With r2SCAN and PBEsol, we obtain for Gd₂OSe₂ in Pnma a strongest infrared line of 318 cm-1, a strongest infrared line's intensity of 597 km/mol, a total infrared intensity of 2881 km/mol and a highest polar longitudinal frequency of 481 cm-1.
With r2SCAN+rVV10, we obtain for CsHoZnSe3 in Cmcm a mean phonon frequency (Cs) of 58 cm-1, a mean phonon frequency (Ho) of 101 cm-1, a mean phonon frequency (Zn) of 144 cm-1 and a mean phonon frequency (Se) of 141 cm-1.